Simulation summary

Task: estimate the DD-r2SCAN + one-dimensional multiphonon theory with HSE06 coupling result for interstitial C in monoclinic HfO2 [P21/c] (net spin 1 μB at charge -3 and 0 μB at charge -4, in a metastable form at charge -4) (remark: one charge is never the lowest (negative U); the same atoms are lower as another defect; the repulsion is overstated; such values missed their lab check badly, and real capture can be far faster).
Answer: direct nonradiative multiphonon electron capture cross section at T = 300 K, initial charge state -3 2.3e-20 cm²